Compound & Symmetry & Case & Functional & Remark & Result \\
\hline
Ni$_{2}$Al$_{3}$ & #164 & solute Cu atoms, chemical-potential range limited by precipitation of the pure elements or by vacancies forming spontaneously, without other compounds as competing phases & PBEsol on r2SCAN geometries & the same calculation in r2SCAN missed its lab check; this route is in doubt & equilibrium E$_{a}$ for Al-vacancy-assisted diffusion from the ground-state site, Ni-rich 3.13 eV; equilibrium activation energy for diffusion by the Al vacancy mechanism, relative to its most stable site (Al-rich limit) 6.19 eV \\
titanium trialuminide & #139 & solute Os atoms, chemical-potential range limited by precipitation of the pure elements or by vacancies forming spontaneously, without other compounds as competing phases & RPBE on r2SCAN geometries & the same calculation in r2SCAN missed its lab check; this route is in doubt & equilibrium E$_{a}$ for Al-vacancy-assisted diffusion from the ground-state site, Ti-rich 2.73 eV; equilibrium activation energy for diffusion by the Al vacancy mechanism, relative to its most stable site (Al-rich limit) 4.69 eV \\